{"compound": "Nb3 Sb4 Te3", "space_group": "Im-3m", "system": "(110) surface", "method": "DFT-r2SCAN", "surface energy [J/m2]": 0.8}
{"compound": "NaLuO2", "space_group": "R-3m", "system": "(10-14) surface", "method": "DFT-r2SCAN", "surface energy [J/m2]": 0.9}
{"compound": "Ba2 Ni1 Si3", "space_group": "P-62m", "system": "(21-30) surface, spin-unpolarized", "method": "DFT-r2SCAN", "remark": "perhaps lowered by a distortion", "surface energy [J/m2]": 0.8}
{"compound": "Al1 Pt1 Sr1", "space_group": "P4/nmm", "system": "(001) surface", "method": "r2SCAN+rVV10", "surface energy [J/m2]": 0.5}
{"compound": "BaAuSb", "space_group": "P63/mmc", "system": "(11-23) surface", "method": "r2SCAN+rVV10", "surface energy [J/m2]": 0.8}
{"compound": "r-BN", "space_group": "R3m", "system": "(0001) surface", "method": "r2SCAN+D4", "surface energy [J/m2]": 0.2}
{"compound": "KW2As2", "space_group": "I4/mmm", "system": "(001) surface, another cut", "method": "DFT-r2SCAN", "surface energy [J/m2]": 0.8}
{"compound": "Li3 Te2", "space_group": "P4/nmm", "system": "(112) surface", "method": "DFT-r2SCAN", "surface energy [J/m2]": 0.2}
{"compound": "Pd6 Sb1 Sr2", "space_group": "C2/m", "system": "(110) surface", "method": "DFT-r2SCAN", "surface energy [J/m2]": 1.1}
{"compound": "Au1 Ca1 Sb1", "space_group": "P63mc", "system": "(11-23) surface", "method": "r2SCAN+rVV10", "surface energy [J/m2]": 0.9}
{"compound": "Li2 Pt1", "space_group": "P6/mmm", "system": "(30-31) surface", "method": "DFT-r2SCAN", "surface energy [J/m2]": 0.9}
{"compound": "RhPt5Sn2", "space_group": "I4mm", "system": "(107) surface", "method": "DFT-r2SCAN", "surface energy [J/m2]": 1.7}
{"compound": "Ba4 Ge4 H1", "space_group": "Pmc21", "system": "(013) surface", "method": "r2SCAN+rVV10", "surface energy [J/m2]": 0.7}
{"compound": "Br3 Cd1 Pb1", "space_group": "R-3", "system": "(10-11) surface", "method": "r2SCAN+rVV10", "remark": "perhaps lowered by a distortion", "surface energy [J/m2]": 0.1}
{"compound": "Ca1 Mg1 Si1", "space_group": "Pnma", "system": "(101) surface", "method": "DFT-r2SCAN", "surface energy [J/m2]": 0.9}
{"compound": "α-Ta", "system": "(211) surface", "method": "DFT-r2SCAN", "surface energy [J/m2]": 2.9, "experiment": "Ta (bcc, Im-3m): mean surface energy 2.9 J/m² (best value, extrapolated to 0 K)"}